Calculated properties

Task: estimate the r2SCAN result for AuAlTeSe [P4mm, no. 99] (at 8 GPa).
Answer: a 3.855 Å, unit-cell parameter c 11.04 Å, mass per unit volume 8.717 g/cc, nearest-neighbor distance averaged over all atoms 2.606 Å, shortest Au–neighbor distance in the first coordination shell 2.726 Å and maximum distance from Au to its first-shell neighbors 2.987 Å

Task: estimate the r2SCAN result for Fe5Ir [Cmmm, no. 65].
Answer: average DOS within approximately ±0.2 eV of the Fermi level 0.521 states/eV per atom, spin polarisation near the Fermi level -43.10 % and highest spin magnetic moment among all atomic sites 2.850 Bohr magnetons

Q: What does HSE06 give for SrSnO3 [Imma, no. 74] (+3.6% uniaxial strain along [010], other dimensions held)?
A: The nearest-neighbor distance averaged over all atoms is 2.166 Å, the shortest Sn–neighbor distance in the first coordination shell is 2.055 Å and the maximum distance from Sn to its first-shell neighbors is 2.122 Å.

Task: estimate the r2SCAN result for Ru4PtCu3Al8 [Amm2].
Answer: average DOS within approximately ±0.4 eV of the Fermi level 0.290 states/eV per atom